Q: What does HSEsol give for a (110) film of HfPd2Sn (about 9 Å thick, with Ti for the outermost Hf)?
A: The calculated band gap is 0.0 eV.

Task: estimate the GGA-PBEsol result for the CdSiPAs(010) surface (Cc) (thickness t = 12.2 Å).
Answer: calculated band gap 0.9 eV

Task: estimate the HSE12s result for Cd<sub>3</sub>Ir<sub>4</sub>Si (Fmmm).
Answer: calculated band gap 0.0 eV

Q: What does HSE12s give for the (11-20) surface of HgZn3STe3 (P3m1) (8.5 Å film)?
A: The calculated band gap is 2.2 eV.

Task: estimate the HSE06 hybrid DFT result for a (110) film of Au8Ag (about 12 Å thick ({100} on the underlying cubic axes)).
Answer: calculated band gap 0.0 eV

Q: What does M08-HX give for HgZn<sub>2</sub>S<sub>3</sub> (Cmc2<sub>1</sub>)?
A: The calculated band gap is 4.7 eV.

Task: estimate the GGA-PBEsol result for the (001) surface of TiBi4 (C2/c) (4.5 Å film).
Answer: calculated band gap 0.0 eV

Q: What does LAK give for AgAsS (Pnma)?
A: The calculated band gap is 0.3 eV.

Task: estimate the HSE12s result for the AuSb(110) surface (Fm-3m) (thickness t = 10.0 Å).
Answer: calculated band gap 0.0 eV

Q: What does DFT-LDA give for a (001)-oriented slab of MgAs<sub>2</sub> (thickness ≈ 8 Å, Sb substituted for the outermost As)?
A: The calculated band gap is 0.8 eV.

Q: What does HSE06 hybrid DFT give for the Ni<sub>2</sub>Nb<sub>3</sub>(110) surface (I4/mmm) (thickness t = 9.0 Å)?
A: The calculated band gap is 0.0 eV.

Task: estimate the r2SCAN meta-GGA result for the Sn<sub>3</sub>TeSe<sub>3</sub>(100) surface (P2<sub>1</sub>/m) (thickness t = 8.8 Å).
Answer: calculated band gap 0.0 eV

Q: What does HSE06 hybrid DFT give for KS (P-62m)?
A: The calculated band gap is 2.6 eV.

Q: What does HSE06 hybrid DFT give for the (10-10) surface of LiRhS2 (P-3m1) (9.3 Å film)?
A: The calculated band gap is 0.7 eV.

Q: What does HSE06 hybrid DFT give for a (100)-oriented slab of In<sub>5</sub>Hf<sub>2</sub> (with a thickness of about 10 Å)?
A: The calculated band gap is 0.0 eV.

Task: estimate the GGA-PBEsol result for the In<sub>4</sub>La<sub>5</sub>Sr(110) surface (P4/mmm) (thickness t = 11.0 Å).
Answer: calculated band gap 0.0 eV

Task: estimate the HSE06 hybrid DFT result for the ZnTi<sub>3</sub>N(10-10) surface (P6<sub>3</sub>/mmc) (thickness t = 9.8 Å).
Answer: calculated band gap 0.0 eV

Task: estimate the HSE06 hybrid DFT result for the GaAgMgCa(110) surface (F-43m) (thickness t = 4.9 Å).
Answer: calculated band gap 0.0 eV

Q: What does HSE03 give for the (010) surface of MgCuInTe3 (Cm) (6.6 Å film)?
A: The calculated band gap is 1.4 eV.

Q: What does TASK give for the TlRb<sub>2</sub>Br<sub>3</sub>(001) surface (Immm) (thickness t = 14.3 Å) (remark: doubtful)?
A: The calculated band gap is 5.3 eV.

Q: What does HSE06 hybrid DFT give for the AuTa<sub>2</sub>(010) surface (Fmmm) (thickness t = 10.6 Å)?
A: The calculated band gap is 0.0 eV.

Task: estimate the HSE06 hybrid DFT result for the Al<sub>4</sub>AgNiCo<sub>2</sub>(100) surface (Cmmm) (thickness t = 6.0 Å).
Answer: calculated band gap 0.0 eV

Task: estimate the HSE06 hybrid DFT result for GaAl<sub>2</sub>InAs<sub>2</sub>P<sub>2</sub> (Pmm2).
Answer: calculated band gap 1.8 eV

Q: What does HSE06 hybrid DFT give for a (101)-oriented slab of GaZr<sub>4</sub>Si (approximately 8 Å thick, indexed in the unit cell of the ordered structure)?
A: The calculated band gap is 0.0 eV.